First-principles data

- monoclinic hafnium(IV) oxide, S at the O position (S_O), charge +3, spin 1/2, on the O site with 3 Hf at a mean 2.08 Å, about C1 symmetry, nucleus: O with 1 S at 1.70 Å and 3 Hf at 2.21 to 2.33 Å, 1.7 Å from the atom with the most spin: r2SCAN on HSE06 geometries (remark: this charge is never the stable one; in a test radical the isotropic part was over 25% off the all-electron value) isotropic ¹⁷O hyperfine coupling a -31.2 MHz, axial ¹⁷O hyperfine coupling b (A∥ = a + 2b) -25.0 MHz
- alpha-Al2O3 (R-3c), Mg on Al's site, charge +1, spin 1, about C1 symmetry, nucleus: O with 3 Al at 1.87 to 2.05 Å and 1 Mg at 2.36 Å, with the most spin: HSE06 hybrid DFT isotropic ¹⁷O hyperfine coupling a -25.1 MHz, axial ¹⁷O hyperfine coupling b (A∥ = a + 2b) -56.6 MHz, quadrupole coupling eQVzz/h of ¹⁷O -12.4 MHz, field-gradient asymmetry η 0.21, net spin on the atom (in its Voronoi cell) 0.728 electrons, net s spin on the atom (in its PAW sphere) 0.012 electrons
- α-quartz silicon(IV) oxide, C at the Si position (C_Si), charge -1, spin 1/2, about C1 symmetry, nucleus: O with 1 C at 1.33 Å and 1 Si at 1.60 Å, 1.33 Å from the atom with the most spin: DD-PBE0 on HSE06 geometries (remark: this charge is never the stable one) isotropic ¹⁷O hyperfine coupling a -85.2 MHz, axial ¹⁷O hyperfine coupling b (A∥ = a + 2b) -12.6 MHz, quadrupole coupling eQVzz/h of ¹⁷O -10.4 MHz, net spin on the atom (in its Voronoi cell) 0.076 electrons
- bixbyite diindium trioxide (Ia-3), Al at the In position (Al_In), charge +1, spin 1/2, on the In site with 6 O at a mean 2.19 Å, about C2 symmetry, nucleus: O with 1 Al at 1.93 Å and 2 In at 2.33 to 2.34 Å, with the most spin, mean of 2 alike: HSE06 hybrid DFT isotropic ¹⁷O hyperfine coupling a -62.2 MHz, axial ¹⁷O hyperfine coupling b (A∥ = a + 2b) -74.5 MHz, quadrupole coupling eQVzz/h of ¹⁷O -7.20 MHz, field-gradient asymmetry η 0.09, net spin on the atom (in its Voronoi cell) 0.469 electrons, net s spin on the atom (in its PAW sphere) 0.011 electrons
- monoclinic zirconium(IV) oxide (P21/c), Al at the Zr position (Al_Zr), charge +1, spin 1, about C1 symmetry, nucleus: O with 3 Zr at 2.05 to 2.17 Å, 4.71 Å from the atom with the most spin: PBEsol on HSE06 geometries (remark: a lower, rearranged state exists) isotropic ¹⁷O hyperfine coupling a -3.40 MHz, axial ¹⁷O hyperfine coupling b (A∥ = a + 2b) -6.80 MHz, quadrupole coupling eQVzz/h of ¹⁷O -0.96 MHz, net spin on the atom (in its Voronoi cell) 0.090 electrons
- beta-gallium sesquioxide, Si-O pair (Si_Ga–O_i), charge 0, spin 1/2, on the Ga site with 4 O at a mean 1.84 Å, about C1 symmetry, nucleus: O with 1 Si at 1.76 Å, 2 Ga at 1.92 to 2.02 Å and 1 O at 2.01 Å, 2.01 Å from the atom with the most spin: PBEsol on HSE06 geometries (remark: this charge is never the stable one) isotropic ¹⁷O hyperfine coupling a -44.4 MHz, axial ¹⁷O hyperfine coupling b (A∥ = a + 2b) -45.2 MHz, net spin on the atom (in its Voronoi cell) 0.263 electrons
- indium gallium zinc oxide (P2/m), Si-vacancy pair (Si_Ga–V_Ga), Ga and Zn ordered in rows, charge -1, spin 1/2, about C1 symmetry, nucleus: O with 1 Ga at 1.89 Å and 1 Zn at 2.00 Å, with the most spin: HSE06 hybrid DFT (remark: this charge is never the stable one) isotropic ¹⁷O hyperfine coupling a -45.3 MHz, axial ¹⁷O hyperfine coupling b (A∥ = a + 2b) -122 MHz, quadrupole coupling eQVzz/h of ¹⁷O -13.2 MHz, field-gradient asymmetry η 0.44, net spin on the atom (in its Voronoi cell) 0.807 electrons, net s spin on the atom (in its PAW sphere) 0.012 electrons
- zinc monoxide, Cu-vacancy pair (Cu_Zn–V_Zn), charge 0, spin 3/2, about C1 symmetry, nucleus: O with 1 Cu at 1.82 Å and 2 Zn at 1.95 Å, 1.82 Å from the atom with the most spin: r2SCAN on HSE06 geometries (remark: another electronic state than HSE06's; sensitive to the k-mesh; in a test radical the isotropic part was over 25% off the all-electron value) isotropic ¹⁷O hyperfine coupling a -18.1 MHz, axial ¹⁷O hyperfine coupling b (A∥ = a + 2b) -14.0 MHz
- disilicon dinitride oxide (Cmc21), F-vacancy pair (F_O–V_Si), charge -1, spin 1, about C1 symmetry, nucleus: O with 2 Si at 1.62 to 1.63 Å, 5.27 Å from the atom with the most spin: PBEsol on HSE06 geometries isotropic ¹⁷O hyperfine coupling a -1.23 MHz, axial ¹⁷O hyperfine coupling b (A∥ = a + 2b) -1.13 MHz, quadrupole coupling eQVzz/h of ¹⁷O -5.00 MHz, net spin on the atom (in its Voronoi cell) 0.012 electrons
- ordered Hf0.5Zr0.5O2 (Pc), Si at the Hf position (Si_Hf), polar orthorhombic phase, Hf and Zr in alternate (001) planes, charge -1, spin 1/2, about C1 symmetry, nucleus: O with 2 Zr at 2.08 to 2.13 Å and 1 Hf at 2.15 Å, 2.64 Å from the atom with the most spin: PBEsol on HSE06 geometries isotropic ¹⁷O hyperfine coupling a -41.3 MHz, axial ¹⁷O hyperfine coupling b (A∥ = a + 2b) -3.85 MHz, quadrupole coupling eQVzz/h of ¹⁷O -0.85 MHz, net spin on the atom (in its Voronoi cell) 0.047 electrons